compound, symmetry, system, method, remark, result
ZrCuGa, "P-6m2, no. 187", -, WC, -, calculated energy band gap 0.00 eV
layered hexagonal MgMoN2, -, +3% biaxial strain in the (10-10) plane, PET-OMAD-S (machine-learned potential), without LO-TO splitting, highest Γ-point phonon frequency 750 1/cm
Hf2Nb2CN3, Pmm2, -, rVV10, -, density of states N(E) averaged over approximately EF ± 0.2 eV 0.333 states/eV per atom
Zr2RuZn2, "I4/mmm, no. 139", -, r²SCAN+D3(BJ), doubtful: it includes the strain energy of another functional's geometry, formation enthalpy -0.34 eV/atom
half-Heusler TiPtGe, -, +0.75% uniaxial strain along [110], DFT-PBEsol, -, mean atomic volume 17.3 Å3/atom
GaAl3N3As, "Cm, no. 8", -, MVS, -, density of states N(E) averaged over approximately EF ± 0.2 eV 0.054 states/eV per atom
AgZrZnSn, Pmmm, -, HSEsol, -, calculated energy band gap 0.00 eV
Si4GeC3, "P-43m, no. 215", +1.6% biaxial strain in the (001) plane, DFT-PBEsol, without LO-TO splitting, highest Γ-point phonon frequency 642 1/cm